DFT results

When TiPt2Se4Te2 (space group P-3m1, No. 164) (under uniaxial strain of -1% in the [11-20] direction) is calculated with r²SCAN+rVV10, the density of states within about 0.2 eV of the Fermi level is 0.292 states/eV per atom, the spin polarisation near the Fermi level is 63.66 % and the largest spin moment on one atom is 0.293 μB.